DFT results

| Compound | Symmetry | Case | Method | Remark | Substitution energy [eV] |
|---|---|---|---|---|---|
| Ba4Ti2PtO10 | Cmce | K substituting for Ba (9-fold site), 1 in 8 | AM05 | doubtful: it includes the strain energy of another functional's geometry | 3.38 |
| MoSeTe | P$\bar{6}$m2 | As-on-Se substitution, 1 in 8 | DFT (LDA) | doubtful: it includes the strain energy of another functional's geometry | 1.14 |
| Ba2SrHf3O9 | Cmmm | F substituting for O (site 4 of 4), 1 in 18 | DFT (r2SCAN) | doubtful: it includes the strain energy of another functional's geometry | 1.43 |
| ordered Mg$_{0.5}$Cd$_{0.5}$S | R3m | As-on-S substitution (next to 1 Cd and 3 Mg), 1 in 14 | SCAN | doubtful: it includes the strain energy of another functional's geometry | 3.37 |
| ordered AlP$_{0.5}$As$_{0.5}$ | R3m | Cd-on-Al substitution (next to 3 As and 1 P), 1 in 14 | DFT (LDA) | doubtful: it includes the strain energy of another functional's geometry | 1.92 |
| Hf$_{3}$S$_{6}$Se$_{4}$Ta$_{2}$ | P3m1 | P-on-Se substitution (site 4 of 4), 1 in 12 | PBE+D3(BJ) | - | 1.87 |
| MoP | P3m1 | S-on-P substitution, 1 in 18 | PET-MAD-S 1.6 (machine-learned potential) | - | 0.49 |
| Ge2Si4C | Cm | Co substituting for Si (site 1 of 8), 1 in 16 | PET-OMat-S (machine-learned potential) | - | 1.01 |